DFT results

Formula, Symmetry, Case, Functional, Remark, Result
In4SeS3, -, 2D sheet, GGA-PBEsol, doubtful, EA 4.4 eV
intermetallic Sc3Cu2Zn, "P-3m1, No. 164", "neutral antisite zinc on the copper sublattice (site 1 of 3), supercell size: 36 atoms", GGA-PBEsol, -, density of electronic states g(E) within roughly 0.4 eV on either side of the Fermi level 0.895 states/eV per atom
Cd3PCl3, "Pm, No. 6", "lithium at the cadmium position (site 2 of 3), 1-in-12 replacement", PET-OMat-S (machine-learned potential), -, substitution energy E_sub -0.8 eV
HfCo4Ag, F-43m, "neutral Ag-on-Hf antisite, 24-atom cell, from the pure elements", HSE06 hybrid DFT, doubtful: it includes the strain energy of another functional's geometry, E_f 1.1 eV
intermetallic Ti4CoAg, "P4/mmm, No. 123", "neutral antisite silver on the cobalt sublattice, supercell size: 24 atoms", r2SCAN meta-GGA, doubtful, cell spin magnetic moment 2.243 μB
LiZnPO4, "I-4, No. 82", "germanium at the phosphorus position, 1-in-5 replacement", r2SCAN meta-GGA, -, substitution energy E_sub 5.8 eV
(10-11) intermetallic UHg2 surface, "P6/mmm, No. 191", d_slab = 9.8 Å, r2SCAN meta-GGA, -, magnetic moment 0.8 μB/atom
(110) intermetallic YSc8 surface, "I4/mmm, No. 139", d_slab = 20.7 Å, HSE06 hybrid DFT, -, workfunction 2.8 eV
(010) intermetallic Ta3W2Mo3 surface, "Immm, No. 71", d_slab = 6.7 Å, HSE06 hybrid DFT, -, calculated energy gap 0.0 eV
intermetallic Y4Ru2Ag, "R-3m, No. 166", -, GGA-PBEsol, -, formation energy from the elements -0.3 eV/atom
gadolinium copper germanide GdCu2Ge2, "I4/mmm, No. 139", "(100) surface, d_slab = 4.0 Å", GGA-PBEsol, -, surface energy per unit area 1.5 J/m²
CaPtAl, -, "(100) film, about 7 Å thick, with Ga for the outermost Al", SOGGA, -, calculated energy gap 0.0 eV